Computed values

Task: estimate the DFT-HSE06 result for the (10-10) surface of YZrN2 (space group R-3m) (9.5 Å film) (remark: doubtful: it includes the strain energy of another functional's geometry).
Answer: surface formation energy 2.6 J/m²

Task: estimate the HSE12 result for the (101̄0) surface of Pt₅Al (space group P6̄2m, no. 189) (16.6 Å thick layer) (remark: doubtful: it includes the strain energy of another functional's geometry).
Answer: surface formation energy 1.9 J/m²

Q: What does SCAN+rVV10 give for the (110) surface of RaTe (space group Fm-3m) (12.6 Å film)?
A: The surface formation energy is 0.6 J/m².

Task: estimate the r²SCAN+SOC result for the (110) surface of La₅Ga₂ (space group Ibam, no. 72) (14.0 Å thick layer) (remark: doubtful: it includes the strain energy of another functional's geometry).
Answer: surface formation energy 0.8 J/m²

Q: What does DFT-PBEsol give for the (110) surface of Ni₅Ge (space group Cmme, no. 67) (4.0 Å thick layer)?
A: The surface formation energy is 2.0 J/m².

Q: What does DFT-r2SCAN give for the (110) surface of RuPdAs (space group F4̄3m, no. 216) (6.1 Å thick layer)?
A: The surface formation energy is 1.5 J/m².

Q: What does DFT-PBEsol give for the (101) surface of Ir₂Ni (space group I4/mmm, no. 139) (10.4 Å thick layer)?
A: The surface formation energy is 3.0 J/m².

Q: What does MACE-MPA-0 (machine-learned potential) give for the (110) surface of SrLa₂ (space group I4/mmm, no. 139) (13.2 Å thick layer)?
A: The surface formation energy is 0.5 J/m².

Task: estimate the SevenNet-0 (machine-learned potential) result for the (110) surface of RhNi4 (space group I4/m) (11.9 Å film).
Answer: surface formation energy 2.2 J/m²

Task: estimate the EAM (force field) result for the (101) surface of WMo₆ (space group I4/mmm, no. 139) (9.3 Å thick layer).
Answer: surface formation energy 2.6 J/m²

Task: estimate the DFT-PBEsol result for the (100) surface of ZrSbSe (space group Immm) (5.6 Å film).
Answer: surface formation energy 1.1 J/m²

Task: estimate the DFT-HSE06 result for the (010) surface of Sr₂PdAuIn₄ (space group Amm2, no. 38) (11.4 Å thick layer) (remark: doubtful: it includes the strain energy of another functional's geometry).
Answer: surface formation energy 0.8 J/m²